Simulation summary

Task: estimate the r2SCAN result for Cu3YO6 (space group Ia-3, No. 206).
Answer: net moment 0.00 μB per atom

Q: What does r2SCAN give for MoMgBaO5 (space group P-1, No. 2)?
A: The density is 4.48 g/cm³, the energy above competing phases is 97 meV/atom and the cohesive energy is 5.66 eV/atom.

Task: estimate the r²SCAN+rVV10 result for TiSiOF6 (space group P-1, No. 2).
Answer: volume 14.5 Å³ per atom

Task: estimate the the Wannier-Mott model (on r²SCAN's masses and permittivity) result for rhombohedral perovskite CsGeBr3 (remark: by the Wannier-Mott model).
Answer: calculated binding energy of the exciton that the optical gap counts 0.04 eV